Calculated properties

HSE06 gives In₂AuCu₃Ir₂Sc₈ [Pm, #6] a calculated band gap of 0.0 eV.
HSE06 predicts that K2Rb3AuO2Te [Pmm2] has a bulk modulus B0 of 22 GPa.
HSE06 gives a Sn dopant on an In site (site 1 of 4) in indium gallium aluminum nitride In₄GaAl₂N₇ [Cm, #8] (1/8 substitution) a calculated widest gap in the density of states around EF of 1.268 eV and a calculated E_gap (HOMO-LUMO) of 0.000 eV.
PBEsol predicts that Th₃Pt₄ intermetallic [R3̄, #148] has an E_form of -1.2 eV atom⁻¹.
PBEsol gives a neutral vacancy on the Zr sublattice (next to 12 Zr) in Zr₆AuAg intermetallic [I4/mmm, #139] (periodic cell with 32 atoms) a DOS near EF (about ±0.4 eV) of 0.943 states/eV per atom.
r2SCAN+rVV10 gives a Cu dopant on a Ti site (12-fold site) in titanium telluride Ti₅Te₄ [I4/m, #87] (1/15 substitution) a substitution energy of 1.0 eV.
HSE06 predicts that an Au dopant on an Ag site (next to 3 Ga and 6 Sc) in ScAgGa intermetallic [P31m, #157] (1/9 substitution) has a DOS near EF (about ±0.4 eV) of 0.308 states/eV per atom.
PET-OMAD-S (machine-learned potential) predicts that the yttrium bismuth telluride Y₃BiTe₂ [C2/m, #12] has a Voigt–Reuss–Hill shear modulus of 26.68 GPa, a Hill-averaged Young's modulus of 69.90 GPa, a Poisson's ratio (Voigt–Reuss–Hill average) of 0.310, a polycrystalline P-wave velocity of 3.705 km/s, a transverse elastic wave velocity in the polycrystal of 1.944 km/s and a Debye temperature from elastic constants of 211.5 K.